Simulation summary

r²SCAN+rVV10 run on Cs2HgSiTe4 in I-42m, (211) surface finished: γ_surf = 0.3 J m-2
HSE06 hybrid DFT run on hexagonal MgCoOS in P6_3mc, hexagonal finished: calculated lowest direct bandgap = 2.64 eV
HSE06 hybrid DFT run on orthorhombic Hf3O3N2 in Cmcm, orthorhombic finished: calculated lowest direct bandgap = 4.74 eV, calculated Eg^SOC = 4.58 eV, crystal density = 9.08 g/cm^3, E_compound − E_competing phases = 24 meV per atom
r2SCAN meta-GGA run on C14 ScFe2 in P6_3/mmc, hexagonal finished: minimum anti-site pair energy = 1.91 eV